Calculated properties

At the HSE06 hybrid DFT level, Gd2Si2O7 (P21/c) shows a theoretical Eg (direct) of 6.44 eV.
According to r2SCAN meta-GGA, PrOs2B2 (Fddd, #70) has an E_f of -0.5 eV per atom.
According to r2SCAN meta-GGA, the (001) surface of Nb7Pd4Pt12Au4 (C2/m, #12) has a surface energy per unit area of 1.1 J m-2.
At the DFT (PBEsol) level, KTbGeSeS3 (P212121) (remark: 4f moments left out) shows a magnetic moment per atom of 0.0 μB per atom.